a-InGaZnO4 (cooling rate 3 K/ps), In atom (neighbours O at 2.06, 2.06, 2.15, 2.20 and 2.26 Å; nearest metal Ga at 3.17 Å; 2.33 Å from the defect) at an O vacancy (charge +2; the missing O was bonded to 3 In; nearest metals In at 1.9 Å, In at 2.3 Å, In at 2.3 Å, Ga at 3.0 Å and Ga at 3.5 Å)
functional: r2SCAN meta-GGA
remark: not checked against measurements; a learned potential made the glass; without the cell's charged background, about 0.2 eV higher per unit of positive charge; with the core hole its sign may differ
initial-state In 1s core-level binding energy shift relative to the In average in the defect-free film: 0.15 eV
defect-induced initial-state shift in the In 1s binding energy of the same atom: 0.59 eV